Compound	Space group	Functional	Result
K<sub>2</sub>BaSnTe<sub>4</sub>	I-42m	r2SCAN+rVV10	mean K Bader volume 22.1 Å³; mean Ba Bader volume 30.0 Å³; mean Sn Bader volume 24.8 Å³; mean Te Bader volume 48.9 Å³
CsNb(PO4)2	C2/m	r²SCAN	mean Cs Bader volume 37.3 Å³; mean Nb Bader volume 8.8 Å³; mean P Bader volume 2.9 Å³; mean O Bader volume 17.0 Å³
Sr<sub>2</sub>Pt<sub>3</sub>AuSn<sub>4</sub>	P-4m2	r²SCAN	principal component of the electric field gradient at the strontium site 1.16 ×10²¹ V/m²; strontium electric field gradient (EFG) asymmetry parameter 0.70; absolute value of the nuclear quadrupole coupling constant of strontium 8.57 MHz; highest zero-field quadrupole resonance frequency of the Sr nuclei 1.37 MHz
Sr<sub>2</sub>Mg<sub>2</sub>Ga	C2/c	r²SCAN	unscreened plasma energy of the conduction electrons 2.58 eV; lowest principal unscreened plasma frequency 1.96 eV; position of the lowest plasmon resonance 9.99 eV; localised surface plasmon Q factor (−ε<sub>1</sub>/ε<sub>2</sub>) for 633 nm light 0.56; α<sub>s</sub> (opaque sample) 37 %; light transmittance τ<sub>v</sub> of a 10 nm layer 30 %
gahnite (zinc aluminate)	-	r²SCAN	electron effective mass 0.38 m_e
Tl2Cu3PdF12	C2	r²SCAN	shortest Cu–F distance 1.89 angstrom; shortest Pd–F distance 1.93 angstrom; shortest Tl–F distance 2.79 angstrom
FeGa<sub>2</sub>GeO<sub>6</sub>	C2/c	r2SCAN+U shifted to the HSE06 gap	index of refraction at 4° to the a-axis for a wavelength of 589 nm 1.96; index of refraction for b-polarized light (589 nm) 1.98; refractive index at 589 nm for light polarized nearly perpendicular to the ab plane 2.01
ZnFeSnO<sub>4</sub>	P4<sub>1</sub>22	r2SCAN+U	magnetization M 0.00 μB/atom